DFT results

K2NiP2 [Cmcm]; DFT (r2SCAN); bulk elastic modulus: 27 GPa
CuCoP₂O₇ [P1]; r2SCAN+U; bulk elastic modulus: 99 GPa
Zr5O2 [C2/c]; DFT (PBEsol); bulk elastic modulus: 154 GPa
Y₂MoO₃(SeO₃)₃ [P1̄]; DFT (r2SCAN); bulk elastic modulus: 82 GPa
Th₃Pd₂Cu [P2₁/m]; DFT (r2SCAN); bulk elastic modulus: 94 GPa
LaAl₅ [P6/mmm]; DFT (r2SCAN); bulk elastic modulus: 77 GPa
Cs2Ba2(CO3)3 [I213]; r2SCAN+rVV10; bulk elastic modulus: 45 GPa
Hf₂NbAl [Cmcm]; DFT (r2SCAN); bulk elastic modulus: 127 GPa
Hf5NiSb3 [P63/mcm]; r2SCAN+rVV10; bulk elastic modulus: 136 GPa
Gd₂Mg₃Cd [P6₃/mmc]; DFT (r2SCAN); bulk elastic modulus: 46 GPa
ReTeSe [P1̄]; DFT (r2SCAN); bulk elastic modulus: 35 GPa
HfTiZnN [Cmcm]; DFT (r2SCAN); bulk elastic modulus: 169 GPa
FeRh₄Ge₂ [I4/mmm]; DFT (r2SCAN); bulk elastic modulus: 205 GPa
Dy3Cd5 [Cmmm]; DFT (r2SCAN); bulk elastic modulus: 62 GPa
wolframite-type scandium orthotantalate [P2/c]; DFT (r2SCAN); bulk elastic modulus: 190 GPa
Sc₂Co₁₂Ge₇ [P6̄]; DFT (r2SCAN); bulk elastic modulus: 140 GPa
LiVSiO4 [Cmcm]; r2SCAN+U; bulk elastic modulus: 158 GPa
ThRu₂B₂ [Fddd]; DFT (r2SCAN); bulk elastic modulus: 203 GPa
UReB4 [Pbam]; r2SCAN+rVV10; bulk elastic modulus: 258 GPa
Ti₂VPd [P4₂/mmc]; DFT (r2SCAN); bulk elastic modulus: 144 GPa
CaGd₂Te₄ [P2/m]; DFT (r2SCAN); bulk elastic modulus: 34 GPa
K₂AuGa [P4/nmm]; r2SCAN+rVV10; bulk elastic modulus: 13 GPa
MgCd₃Te₄ [I4̄2m]; r2SCAN+rVV10; bulk elastic modulus: 42 GPa
Dy5Ni2Sb [I4/mcm]; r2SCAN+rVV10; bulk elastic modulus: 71 GPa
In2AsS [P4/mmm]; r2SCAN+rVV10; bulk elastic modulus: 76 GPa
Mn₂CrSbO₆ [R3]; r2SCAN+U+rVV10; bulk elastic modulus: 170 GPa
Ta₂Ni₃ [P4/nmm]; DFT (r2SCAN); bulk elastic modulus: 232 GPa
ZrPd₂ [I4/mmm]; DFT (r2SCAN); bulk elastic modulus: 161 GPa
Sc₇Sb₂Te₂ [Imm2]; DFT (r2SCAN); bulk elastic modulus: 72 GPa
Mg₂CdZnSe₄ [I4̄2m]; r2SCAN+rVV10; bulk elastic modulus: 55 GPa
TaRu₂ [Pnma]; DFT (r2SCAN); bulk elastic modulus: 280 GPa
Tm₅Ir₄Ge₁₀ [P4/mbm]; DFT (r2SCAN); bulk elastic modulus: 132 GPa